Computed values

Within r2SCAN meta-GGA, La6RhPd5 (Immm) is found to have a mean atoms-in-molecules (AIM) charge on La of 1.37 e, a mean atoms-in-molecules (AIM) charge on Rh of -1.59 e and a mean atoms-in-molecules (AIM) charge on Pd of -1.33 e.
Within r2SCAN meta-GGA, SmAuAs2 (Pnma) is found to have a mean atoms-in-molecules (AIM) charge on Sm of 1.66 e, a mean atoms-in-molecules (AIM) charge on Au of -0.29 e and a mean atoms-in-molecules (AIM) charge on As of -0.69 e.
KTlNpCl6 (P-31c) was studied in r²SCAN+U, where its mean atoms-in-molecules (AIM) charge on K equals 0.88 e, its mean atoms-in-molecules (AIM) charge on Tl equals 0.81 e, its mean atoms-in-molecules (AIM) charge on Np equals 2.36 e and its mean atoms-in-molecules (AIM) charge on Cl equals -0.68 e.
Sr2BiFeO6 (Fm-3m) was studied in r²SCAN+U, where its mean atoms-in-molecules (AIM) charge on Sr equals 1.65 e, its mean atoms-in-molecules (AIM) charge on Bi equals 2.60 e, its mean atoms-in-molecules (AIM) charge on Fe equals 1.97 e and its mean atoms-in-molecules (AIM) charge on O equals -1.31 e.